crystal	space group	case	method	remark	result	experiment
NbMoSe2Te2	P-6m2	neutral Mo vacancy, 24-atom cell, from the pure elements	PET-OMAD-S (machine-learned potential)	doubtful: it includes the strain energy of another functional's geometry	formation enthalpy 2.9 eV	-
Bi2Te3-type In2Te3	R-3m	Bi substituting for Te (6-fold site), 16.7% Bi	PBE+D3(BJ)	-	density of states within about 0.4 eV of the Fermi energy 0.421 states/eV per atom	-
Y4HfZrO10	Amm2	-	r²SCAN	-	length of lattice vector a 10.85 Å; lattice parameter b 4.096 Å; c-axis lattice parameter 11.19 Å; theoretical density 5.246 g/cm3; mean NN distance 2.117 Å; avg. distance from Y to its 6 NNs 2.274 Å	-
In5GaTe2Se4	Cm, no. 8	two-dimensional crystal, 2 layers	r2SCAN+rVV10	doubtful	E_vac − E_VBM 5.8 eV	-
Si5C3	P-43m, no. 215	-	PBE	-	mean atomic volume 13 Å^3/atom	-
pyrite-type ruthenium dioxide	-	-	AM05	doubtful: it includes the strain energy of another functional's geometry	ΔH_f -1.1 eV/atom	RuO2 (P42/mnm): formation enthalpy -72 kcal/mol (298 K)
(010)-oriented ordered In0.5Al0.5N surface	Pmc21, no. 26	5.8 Å film	PBEsol	-	conduction band minimum below the vacuum level 4.1 eV	-
In3PAsSb	Cm	(010) surface, 8.7 Å film	r²SCAN	-	E_vac − E_VBM 5.1 eV	-
WMoTe4	Cm	-	vdW-DF-cx	-	calculated lowest direct bandgap 1.011 eV	-
Ta2O5 (tantalum pentoxide)	Cmmm, no. 65	(010)-oriented surface, 6.6 Å film	PBE	-	conduction band minimum below the vacuum level 3.7 eV	Ta2O5 (phase not stated): electron affinity 3.3 eV
In3GaSb4	Cm	(010) surface, 9.3 Å film	LDA	-	calculated lowest direct bandgap 0.679 eV	-
ordered AlAs0.5P0.5	P21/m, no. 11	-	PBE	-	ΔH_f -0.3 eV/atom	-